{"compound": "AlCoCu9Ni", "space_group": "P3m1", "method": "BLYP", "remark": "doubtful: it includes the strain energy of another functional's geometry", "ΔE_f [eV/atom]": 0.06}
{"compound": "Ag2CuIn2", "space_group": "C2/m", "method": "PET-OMat-S (machine-learned potential)", "ΔE_f [eV/atom]": 0.02}
{"compound": "InMoN2", "space_group": "R-3m", "method": "MACE-MPA-0 (machine-learned potential)", "ΔE_f [eV/atom]": 0.11}
{"compound": "ScSi2", "space_group": "P6/mmm", "method": "r2SCAN", "ΔE_f [eV/atom]": -0.38}
{"compound": "Fe3NiS6", "space_group": "R-3", "method": "N12", "remark": "doubtful", "ΔE_f [eV/atom]": -0.34}
{"compound": "Ag2CuNiSn4", "space_group": "C2/m", "method": "HSE06", "ΔE_f [eV/atom]": -0.04}
{"compound": "Al4NbO10Zr", "space_group": "Amm2", "method": "PBEsol", "ΔE_f [eV/atom]": -2.95}
{"compound": "Al6ScY", "space_group": "P4/mmm", "method": "PET-MAD-S 1.6 (machine-learned potential)", "ΔE_f [eV/atom]": -0.45}